Computed values

PBEsol ΔSCF on HSE06 geometries run on amorphous Al2O3 on an amorphous InGaZn4O7 substrate, In atom (bonded to 4 O at 2.02 to 2.14 Å and 1 F at 2.10 Å; bonded to the added F; 2.7 Å into the amorphous InGaZn4O7 from the interface) at an O vacancy with added F (charge +1; 1.0 Å into the amorphous InGaZn4O7 from the interface) in a stack (remark: atoms' shifts narrowly missed their lab check; one small model of the interface; includes a wider rearrangement of the stack) finished: In 3d binding energy shift with respect to the same atom without the defect = 0.35 eV, initial-state part of the defect-induced In 3d BE shift (same atom, with vs. without the defect) = 0.35 eV, contribution of final-state screening to the indium 3d XPS shift compared with the same atom without the defect = 0.00 eV
rev-vdW-DF2 run on pristine (100) face of TiC, ordered monolayer of the carboxylic acid C7H6O2 (R-COOH → RCOO* + ½ H2, R = phenyl), 3.57 molecules/nm², 1 per cell (remark: this kind of calculation missed its lab check) finished: monolayer thickness (top atom of the uncoated surface to top atom of the molecules, excluding H) = 6.9 Å
HSE06 run on 2H-MoTe2 (space group P63/mmc), interstitial Cr, with the pure elements as reservoirs (remark: a lower state may be missing; a hybrid suits this metal reservoir poorly; not checked against measurements) finished: formation energy with the Fermi level at midgap = 1.59 eV, most stable charge state with the Fermi level at midgap = 0.00 e, E_f(q = +2, EF = E_VBM) = 0.52 eV, E_f(q = 0, EF = E_VBM) = 1.59 eV, E_f(q = -1, EF = E_VBM) = 2.42 eV
transition-state theory with Eckart tunneling on ωB97M-V//ωB97X-D3(BJ) run on the gas-phase abstraction Co(acac)2 + Cl → Co(CH3C(O)CHC(CH2)O)(acac) + HCl, acac: acetylacetonate (remark: not checked against measurements) finished: log10(k∞/k_coll) at 100 °C = -1.3, log10(k∞/k_coll) at 200 °C = -1.5, log10(k∞/k_coll) at 300 °C = -1.7, log10(k∞/k_coll) at 400 °C = -1.7
r2SCAN run on amorphous In-Zn oxide (In:Zn = 1:3), Zn atom (bonded to 4 O; 3.80 Å from the defect) at an O vacancy holding one H (charge -1; as H on metal; the missing O was bonded to 1 In and 3 Zn; nearest metals Zn at 1.5 Å, Zn at 1.9 Å, In at 2.2 Å, Zn at 2.7 Å and Zn at 2.9 Å) (remark: not checked against measurements; a learned potential made the glass; it may ionize in a larger cell; metals trap two of the electrons, and in HSE06 such forms are almost never as stable as charge +1; without the cell's charged background, about 0.2 eV higher per unit of positive charge; with the core hole its sign may differ) finished: initial-state ΔBE(Zn 1s) vs. the Zn mean in the defect-free film = -0.13 eV, initial-state Zn 1s core-level shift (CLS) from the same atom's binding energy in the pristine structure = 0.03 eV
ωB97M-V/SMD//B3LYP-D4 with 12 explicit outer waters run on aqueous [ScBr(H2O)5]²⁺, octahedral, singlet (remark: a species may have a lower form) finished: combined IAO charge of all outer-sphere H2O molecules = 0.85 e
r2SCAN run on Ga2O3 in the amorphous state, O atom (bonded to 4 Ga; 2.77 Å from the defect) at interstitial H (charge -1; as H on metal; nearest metals Ga at 1.6 Å, Ga at 2.8 Å, Ga at 2.9 Å, Ga at 3.0 Å and Ga at 3.2 Å) (remark: such values missed their lab check; a learned potential made the glass; usually not the lowest form at this charge) finished: ¹⁷O C_Q = 1.79 MHz, electric-field-gradient (EFG) asymmetry η = 0.70
optB88-vdW//rev-vdW-DF2 run on reaction Ti(N(CH3)2)4(g) → Ti(s) + 4 HCN(g) + 2 H2(g) + 4 CH4(g) (remark: this method missed its lab check, putting depositions too far uphill) finished: electronic energy change of the reaction, ΔE = 6.93 eV, reaction free energy at 200 °C with each gas at 1 bar = -0.12 eV, reaction free energy at 300 °C with each gas at 1 bar = -1.39 eV, reaction free energy at 400 °C with each gas at 1 bar = -2.64 eV
r2SCAN run on non-crystalline In-Ga oxide of metal composition In:Ga = 2:1, Ga atom (bonded to 5 O; 2.40 Å from the defect) at interstitial H (charge -1; as a hydroxyl; nearest metals Ga at 2.4 Å, In at 2.6 Å, Ga at 2.8 Å, In at 3.0 Å and In at 3.1 Å) (remark: such values missed their lab check; a learned potential made the glass; metals trap two of the electrons, and in HSE06 such forms are almost never as stable as charge +1) finished: ⁷¹Ga C_Q = -15.1 MHz, electric-field-gradient (EFG) asymmetry η = 0.15
rev-vdW-DF2 run on clean Mo(110), band of the C-O stretch of O bonded to C and two Mo (the higher in wavenumber of 2 such; one mode per cell) at the reacting site after the step CoCp(CO)2 → Co(C5H5)(CO)* + CO*, A_cell = 1.1 nm² (remark: such values missed their lab check in r2SCAN+rVV10; the product may have lower forms) finished: band position (harmonic approximation) = 1336 1/cm
r2SCAN+rVV10 run on amorphous InGaZnO4 surface carrying 6.9 × 10¹⁴ OH/cm², band of the bend of OH bonded to Ga (the higher in wavenumber of 2 such; one mode per cell) at the reacting site before the step O-H* + AlMe3 → O-AlMe2* + CH4, A_cell = 1.2 nm² (remark: such values missed their lab check in r2SCAN+rVV10; one small patch, and a learned potential made the glass) finished: band position (harmonic approximation) = 987 1/cm, harmonic wavenumber after deuteration (H → D) = 732 1/cm
harmonic transition-state theory on RPBE//rev-vdW-DF2 run on the reaction IrCp(CO)2* → IrCp(CO)* + CO* on Ir(211) precovered with 7.7 NH per nm², 1.82 nm² cell (remark: may be too fast, as any rise to the separated fragments isn't counted) finished: log10(kf/s⁻¹) at 200 °C = 5.4, log10(kf/s⁻¹) at 300 °C = 6.7, log10(kf/s⁻¹) at 400 °C = 7.7, common logarithm of the reaction probability per surface collision from the gas phase at 300 °C, layer blocking not included = -11.3
HSE06 on r2SCAN geometries run on amorphous multicomponent oxide with In, Ga and Zn cations in a mole ratio of 2:1:3, Zn atom (neighbours O at 1.94, 1.97 and 2.03 Å; H at 1.67 Å; nearest metal Zn at 2.91 Å; 1.67 Å from the defect) at interstitial H (charge -1; as H on metal; nearest metals Zn at 1.7 Å, Ga at 1.8 Å, In at 2.6 Å, Ga at 3.0 Å and Zn at 3.0 Å) (remark: such values missed their lab check; a learned potential made the glass; usually not the lowest form at this charge) finished: zinc-67 quadrupolar coupling C_Q = 14.3 MHz, electric-field-gradient (EFG) asymmetry η = 0.84
PBEsol ΔSCF on r2SCAN+rVV10 geometries run on α-cristobalite SiO2(101) with 4.9 OCH3 per nm², surface O atom (bonded to C and Si, and to Al of the adsorbate; 0.9 Å below the adsorbate-free surface's top heavy atom) beside reacted AlMe2Cl (split into CH3AlCl (on O) and C2H6 (with CH3 from the slab, with no bond to the surface)), coverage 0.61 per nm² (remark: its lab check passed, but had no case like this; other products may be lower) finished: O 1s core ionization energy (relative to the vacuum level of the surface with no adsorbate, calibrated using one experimental peak) = 538.50 eV, O 1s binding energy shift relative to the substrate peak = 1.64 eV
transition-state theory on HSE06-D3(BJ)//r2SCAN+rVV10 run on Ge(111), with one H on each top Ge atom, etch step (*Ge)SiH3 + HCl(g) → *GeH + SiH3Cl(g) (HCl breaking the last Si-Ge back bond), 1.25 nm² cell (remark: r2SCAN+rVV10 missed its lab check on barriers) finished: log10 of the forward rate per vacant site (s⁻¹) from the gas at a reactant partial pressure of 1 Torr and 25 °C = -18.6, log10 of the forward rate per vacant site (s⁻¹) from the gas at a reactant partial pressure of 1 Torr and 250 °C = -9.7, log10 of the forward rate per vacant site (s⁻¹) from the gas at a reactant partial pressure of 1 Torr and 600 °C = -4.9, log10 of the rate constant in s⁻¹ for reaction from the adsorbed state at 25 °C = -12.5, log10 of the rate constant in s⁻¹ for reaction from the adsorbed state at 250 °C = -2.5
rev-vdW-DF2 run on hydroxylated monoclinic HfO2(-111), with 2.3 terminal OH and 2.3 bridging OH per nm², band of the bend of OH bonded to Hf and In (the higher in wavenumber of 2 such; one mode per cell) at the reacting site after the step O-H* + InMe3 → O-InMe2* + CH4, 1.3 nm² cell (remark: such values missed their lab check in r2SCAN+rVV10; the product may have lower forms) finished: band position (harmonic approximation) = 921 1/cm
RPBE//rev-vdW-DF2 run on Ni(CH2CHCH2)2_ad → Ni(CH2CHCH2)(CH2CCH2)_ad + H_ad on δ-Ni2Si (100) (Ni-terminated, axes b < a < c) finished: activation energy from the adsorbed reactant = 1.13 eV
PBEsol (partly with r2SCAN force constants) + T-matrix and Boltzmann transport run on GaAs, Sn_{As} center, RTA at 300 K, q = +1, S = 2/2, n_def = 1×10²⁰ cm⁻³, without phonon–carrier scattering (remark: the same calculation in r2SCAN missed its lab check on dopants that give free carriers; the defect's scattering is probably a little low; leaves out scattering by the defect's spin or reorientation; rough, as its electronic state depends on the k-points) finished: phonon frequency f_50 at 50% of the accumulated κph = 1.3 THz, phonon MFP at 50% thermal conductivity accumulation = 190 nm
HSE06 run on hexagonal La2O3 (space group No. 164), (Ge_{La}–N_{O}) defect complex, charge +1, spin 1/2, on the O site with 4 La at a mean 2.39 Å, about C1 symmetry, nucleus: La with 6 O at 2.36 to 2.69 Å and 1 N at 2.73 Å, 2.73 Å from the atom with the most spin (remark: this charge is never the stable one; the isotropic part lacks core polarization) finished: isotropic hyperfine constant a_iso of ¹³⁹La = 40.2 MHz, b(¹³⁹La) (A∥ = a_iso + 2b) = 15.4 MHz
PBE0-D3(BJ)/SMD//B3LYP-D4 run on the aqueous cleavage of the Si-N bond of SiF3-NHSiH3 (a cluster model of silicon nitride) by acid hydrolysis with H3O⁺, 4 further explicit waters, etchant at 1 mol/L, associative path (remark: this method missed its lab check; no saddle was found, so a constrained structure stands in for it; probably too high, as the hydronium must stay beside the bond) finished: TS3 free energy vs. free reactants (Si-N bond rupture, 25 °C) = 8.9 kJ mol⁻¹
r2SCAN run on anatase TiO2, Al_{Ti} center, μ_tot(q = 0) = 1 μB, μ_tot(q = -1) = 0 μB (remark: the same atoms are lower as another defect; such values missed their lab check) finished: effective phonon frequency ħΩ for charge state 0 in the 0/-1 configuration coordinate diagram = 35 meV, structural relaxation energy of the q = -1 state from the atomic positions of the q = 0 state = 1.18 eV, mean number of phonons emitted (Huang–Rhys factor) on relaxing in charge state -1 from the charge 0 geometry = 21, effective phonon frequency ħΩ for charge state -1 in the 0/-1 configuration coordinate diagram = 51 meV, luminescence band width at 0 K for capture of an electron by the defect with charge 0 = 0.64 eV
ωB97M-V/SMD//B3LYP-D4 run on the aqueous cleavage of the Si-Ge bond of Si(GeH3)(OH)F-GeH3 (a cluster model of SiGe) by water, 3 further explicit waters, in pure water, associative path (remark: this method missed its lab check; ωB97M-V's barriers for Ge and SiGe are far above those from measured etch rates) finished: contribution of the gas-phase electronic energy to Δ‡G at T = 25 °C = 46.1 kJ mol⁻¹, continuum solvation component of the Gibbs free energy barrier at 25 °C = -30.3 kJ mol⁻¹, zero-point vibrational energy (ZPVE) contribution to the Gibbs energy of activation at 25 °C = 5.6 kJ mol⁻¹, thermal correction to ΔH‡ at 25 °C (ZPE not included) = -3.2 kJ mol⁻¹, −TΔS contribution to ΔG‡ at 25 °C = 51.4 kJ mol⁻¹
PBEsol on r2SCAN geometries run on ZrN (space group No. 225), Ga_{N} center (remark: not checked against measurements) finished: E_sol(Ga) vs. bulk Ga and N2 = 6.62 eV
r2SCAN run on ordered Hf0.5Zr0.5O2 (space group No. 7), Si_{Hf} center, polar orthorhombic phase, Hf and Zr in alternate (001) planes, charge -1, C1 symmetry, local vibrational mode: the only one, mainly a stretch of O-Si (remark: its lab check passed, but had no case like this) finished: ²⁸Si→³⁰Si isotope shift of the harmonic frequency for the defect's Si atom = -5.5 1/cm, ¹⁶O → ¹⁸O isotope shift of the harmonic frequency for an O atom 1.67 Å from the defect Si atom = -28.0 1/cm
HSE06 run on tetragonal TiSrO3 (space group No. 140), Cr_{Ti} center, charge -1, spin 3/2, about C1 symmetry, nucleus: O with 1 Ti at 1.87 Å, 1 Cr at 1.98 Å and 3 Sr at 2.67 to 2.76 Å, 1.98 Å from the atom with the most spin, mean of 3 alike (remark: some of the distortion may be the host's own; its structure isn't quite that of the measured centre) finished: ¹⁷O principal hyperfine coupling constant (smallest in magnitude) = 2.37 MHz, principal component of A(¹⁷O) with the second-largest magnitude = 2.51 MHz, ¹⁷O principal hyperfine coupling constant (largest in magnitude) = 4.66 MHz, core spin-polarisation contribution to A_iso(¹⁷O) = 0.01 MHz
LAK with a full core hole on r2SCAN geometries run on In2O3 in the amorphous state, O atom (neighbours In at 2.10 Å (which has 6 O), In at 2.18 Å (5 O), In at 2.21 Å (5 O), In at 2.24 Å (6 O)), melt-quench model no. 7, without defects, 1 eV smearing, energy calibration from the experimental ZnO peak position (remark: not checked against measurements; a learned potential made the glass) finished: O K-edge absorption cross section at the 1st of 3 peaks = 1.04 Mb, absolute height of the 2nd of 3 peaks in the oxygen K-edge absorption spectrum = 0.68 Mb, σ_abs at the 3rd of 3 O K-edge peaks = 0.42 Mb
PBEsol on r2SCAN+rVV10 geometries run on a free-standing (001) film of 6 cation layers cut from polar orthorhombic (Pca21) ZrO2, polar axis c, 1×2 cell, with 1 × (O²⁻ added on the positive face and O²⁻ taken off on the negative face) per 53 Å² cell (remark: not checked against measurements; it may have no barrier to the lower form; rough, as the bare film leaves this phase; only metastable) finished: E(film with charges on its faces) − E(bare film), per charge pair = 2.458 eV
DD-PBE0 run on interstitial Cl in amorphous Ga-Zn oxide (Ga:Zn = 1:1), at a site where it rests at charge -1 as a chloride ion, with Cl bonded to Zn at 2.39 Å, Zn at 2.41 Å, Fermi level at the conduction band minimum, against ½Cl2 (remark: a learned potential made the glass; not checked against measurements; one site in one model) finished: formation energy in charge state -1 = -2.37 eV
DD-r2SCAN run on Si, (Au_{Si}–O_{i}) defect complex, lowest-energy configuration for each charge state finished: lowest of the three principal elastic dipole components, charge +1, Fermi level pinned to the VBM (positive = lattice dilation) = -0.8 eV, intermediate principal double-force moment of the defect (elastic dipole, positive = expansive), charge +1, Fermi level at the top of the valence band = 2.9 eV, P1 in the +1 charge state for EF = Ev (elastic dipole principal values ordered P1 ≥ P2 ≥ P3, positive for dilatation of the crystal) = 22.5 eV
HSE06 ΔSCF on r2SCAN geometries run on cubic Y2O3 (space group Ia-3), Zr on Y's site next to interstitial H, charge 0, on the Y site with 6 O at 2.28 Å, atom: Y with 6 O at 2.23 to 2.43 Å and 1 H at 2.28 Å, 2.3 Å from the defect (remark: such values missed their lab check, which had only other elements) finished: Y 3d XPS chemical shift vs. the equivalent site in the defect-free crystal = 0.03 eV, ΔEB(Y 3d) relative to the perfect-crystal Y site average = 0.01 eV
r2SCAN on r2SCAN+rVV10 geometries run on hydrogenated amorphous silicon-carbon alloy (a-SiC:H) with 42 at.% H (model composition Si40C44H60), reaction Si-C + HBr → Si-Br + H-C of one molecule with one Si-C bond, one reaction site selected for a low transition state, bond length 1.9 Å, 4 C on the attacked Si, 4 Si on the leaving C, angles to that bond at C of 84°, 104° and 136° (remark: the same calculation in r2SCAN+rVV10 missed its lab check on reaction energies; the glass is a bond-switching model) finished: E(product) − E(empty glass) − E(free molecule) = 0.62 eV
optB88-vdW//rev-vdW-DF2 run on CH3COH(ads) → CH3CO(ads) + H(ads) on the Pt(111) surface (remark: not checked against measurements) finished: ΔE of reaction with adsorbates at infinite separation = -0.08 eV